Computed values

When a surface Hf atom (bonded to 6 O, and to F of the adsorbate; 1.3 Å below the adsorbate-free surface's top heavy atom) beside reacted HF (split into F (on Hf) and H (on O)) on bare monoclinic HfO2(-111) (coverage 0.76 per nm²) is calculated with PBEsol ΔSCF on r2SCAN+rVV10 geometries (remark: its lab check passed, but had no case like this; other products may be lower; less sure for a transition metal in a compound), the Hf 4f7/2 core-level shift with respect to the substrate line is -0.04 eV.